First-principles data

SiBrCl<sub>2</sub> on the Sc/Si-terminated ScSi(010) surface (c < a < b setting) / rev-vdW-DF2 (remark: the program warned about an electronic state; some starts fell apart, so it may be short-lived) / shortest adsorbate-to-substrate Cl–Sc bond distance 2.59 Å / shortest adsorbate-to-substrate Si–Sc bond distance 2.71 Å / shortest adsorbate-to-substrate Br–Sc bond distance 2.85 Å / r<sub>max</sub>(Cl–Si), adsorbate-internal bonds 2.28 Å / intra-adsorbate Si–Br bond length 2.66 Å